ordered Ba₀.₅Sr₀.₅Zr₀.₅Ti₀.₅O₃ (F-43m) / PW91 (remark: doubtful: it includes the strain energy of another functional's geometry) / ΔH_mix relative to Ba₂ZrTiO₆ (Fm-3m) and Sr₂ZrTiO₆ (Fm-3m): 3.662 meV per atom